{"compound": "amorphous gallium-zinc oxide (5:1 Ga:Zn)", "system": "Ga atom (bonded to 4 O at 1.84 to 2.02 Å), pristine structure from quench run 5", "method": "LAK on r²SCAN geometries", "remark": "such values missed their lab check; a learned potential made the glass", "NQCC C_Q for Ga-71 [MHz]": -30.7}
{"compound": "amorphous phase of In-Ga-Zn-O with 1:4:1 cation stoichiometry", "system": "Ga atom (bonded to 4 O at 1.84 to 1.89 Å), pristine structure from quench run 8", "method": "LAK on r²SCAN geometries", "remark": "such values missed their lab check; a learned potential made the glass", "NQCC C_Q for Ga-71 [MHz]": -17.5}
{"compound": "Ga2O3 with an amorphous structure", "system": "Ga atom (bonded to 6 O; to 5 O without the defect; 3.22 Å from the defect) at interstitial H (charge -1; as H on metal; nearest metals Ga at 1.5 Å, Ga at 2.5 Å, Ga at 2.8 Å, Ga at 3.2 Å and Ga at 3.4 Å)", "method": "LAK on r²SCAN geometries", "remark": "such values missed their lab check; a learned potential made the glass; usually not the lowest form at this charge", "NQCC C_Q for Ga-71 [MHz]": 6.9}
{"compound": "amorphous indium-gallium oxide (1:5 In:Ga)", "system": "Ga atom (bonded to 4 O; 2.72 Å from the defect) at interstitial H (charge +1; as a hydroxyl; nearest metals Ga at 2.3 Å, In at 2.6 Å, Ga at 2.7 Å, In at 2.9 Å and In at 2.9 Å)", "method": "r2SCAN", "remark": "such values missed their lab check; a learned potential made the glass; the sign means little, as η is near 1", "NQCC C_Q for Ga-71 [MHz]": -23.3, "asymmetry parameter of the nuclear quadrupole interaction": 1}